When interstitial Si adjacent to a substitutional Ge atom in diamond cubic Si in Fd3̄m, No. 227 (charge -1, spin 1/2, about Cs symmetry, nucleus: Si with 4 Si at 2.33 to 2.35 Å, 3.99 Å from the atom with the most spin, mean of 2 alike) is calculated with PBEsol on HSE06 geometries (remark: probably depends on the cell's size; sensitive to the k-mesh), the net spin on the atom (in its Voronoi cell) is 0.009 electrons.

When the Mo interstitial in wurtzite ZnO (at the chemical-potential limit giving the lowest formation energy, Δμ(Mo) = -0.07 eV (elemental reference)) is calculated with r2SCAN with HSE06 band edges (remark: a lower state may be missing; the guest may have taken a host atom's site; an unsure finite-size correction; not checked against measurements), the formation energy with Fermi level at valence band top (charge +6) is -4.13 eV and the formation energy with Fermi level at valence band top (charge +5) is -3.58 eV.

We ran scalar-relativistic Hartree-Fock on the N–Si pair (neutral atoms, isolated) (b = 0 trajectory on the lowest electronic state found, as a function of relative translational energy) (remark: not checked against measurements; the basis may hold a barely bound electron too tightly) and found that its distance of closest approach (at 3000 eV) is 0.1749 Å.

We ran r2SCAN on a Zn atom (bonded to 3 O; to 4 O without the defect; 2.71 Å from the defect) at interstitial H (charge -1; as a hydroxyl; nearest metals In at 2.5 Å, In at 2.7 Å, Zn at 2.7 Å, In at 2.8 Å and Ga at 3.0 Å) in amorphous In-Ga-Zn-O (In:Ga:Zn = 2:1:1) (remark: such values missed their lab check; a learned potential made the glass; metals trap two of the electrons, and in HSE06 such forms are almost never as stable as charge +1; includes a lasting rearrangement of the glass) and found that its quadrupole coupling C_Q of ⁶⁷Zn is 46.3 MHz and its field-gradient asymmetry η is 0.51.

When boron carbide (B₁₃C₂) (cell and coordinates from the r²SCAN meta-GGA) is calculated with r2SCAN + Boltzmann transport with a constant relaxation time (remark: this method missed its lab check on Hall coefficients for a constant mean free path), the ordinary weak-field Hall coefficient at 295 K (negative if electron-like) (field along a) is 0.689 ×10⁻¹⁰ m³/C, the ordinary weak-field Hall coefficient at 295 K (negative if electron-like) (field along c) is 0.073 ×10⁻¹⁰ m³/C and the ordinary weak-field Hall coefficient at 295 K (negative if electron-like) (averaged over directions) is 0.484 ×10⁻¹⁰ m³/C.

When the reaction CH2CHCH2* + O* → CH2CCH2* + OH* on Cu(111) is calculated with r2SCAN+rVV10//rev-vdW-DF2 (remark: not checked against measurements), the reaction energy (each species adsorbed separately) is 0.32 eV.

We ran PBEsol on polar orthorhombic (Pca21) ZrO₂ with Ti on 9.38% of the cation sites (σ = 0, Zr₂₉Ti₃O₆₄ SQS (one configuration), monodomain, direction 1 = longest axis, direction 3 = +P defined from the fluorite structure) (remark: not checked against measurements) and found that its elastic constant C11 is 259 GPa, its elastic constant C22 is 343 GPa, its elastic constant C33 is 338 GPa, its elastic constant C23 is 99 GPa, its elastic constant C13 is 57 GPa and its elastic constant C12 is 87 GPa.

When a 3C-SiC crystal (F-43m) with 1.8×10²¹ arsenic atoms per cubic centimeter incorporated on 3.7% of its silicon sites (neutral dopants in a periodic supercell, undoped r2SCAN lattice parameters, without SOC) is calculated with LAK on r2SCAN geometries (remark: not checked against measurements), the shift of the valence band edge on doping (aligned at the host's cores) is -0.062 eV, the spectral weight kept by the valence band edge is 99 %, the share of the valence band edge on As is 0.6 %, the shift of the conduction band edge on doping (aligned at the host's cores) is -0.114 eV, the spectral weight kept by the conduction band edge is 100 % and the share of the conduction band edge on As is 4.8 %.